DFT results

Isopropoxodimethylaluminium adsorbed on a full inhibitor layer of bis(dimethylamino)dimethylsilane (bound by SiMe2(NMe2)2 + H* → SiC4H12N* + C2H7N; 2.1 per nm²), less one molecule per cell, on amorphous SiO₂ with 4.1 OH per 100 Å² of surface (supercell area of 1.45 nm²) was studied in transition-state theory on rev-vdW-DF2//r2SCAN+rVV10 (remark: not checked against measurements; one patch of a glass that a learned potential made; the reference layer relaxed to a lower form; the slab has a lower form; with estimated vibrations), where its Ea(molecular desorption, 250 °C) in the Arrhenius rate law equals 1.35 eV, its common logarithm of k_des in s⁻¹ for the molecularly adsorbed species leaving intact at 150 °C equals 3.1, its common logarithm of k_des in s⁻¹ for the molecularly adsorbed species leaving intact at 250 °C equals 6.2 and its common logarithm of k_des in s⁻¹ for the molecularly adsorbed species leaving intact at 350 °C equals 8.3.